Simulation summary

formula; space group; system; functional; remark; result
rhombohedral LiGe3SbTe5; R3m; (10-17) face; r²SCAN+rVV10; perhaps lowered by a distortion; surface energy 0.39 J/m²
rhombohedral AlZnAsSe; R3m; -; G0W0 from r²SCAN (with r²SCAN's spin-orbit coupling added); -; "computed minimum direct band gap (G0W0+SOC) 2.72 eV; computed G0W0+SOC direct–fundamental gap difference 0.00 eV"
triclinic Zr6MgN; P-1; (111) face; r²SCAN; -; electron work function 3.86 eV
monoclinic Au2CdGeSe2S2; C2; -; r²SCAN+rVV10; -; "crystal density 7.07 g cm⁻³; E_hull (compound itself excluded from the hull) 96 meV/atom; cohesive energy of the solid 3.33 eV atom⁻¹"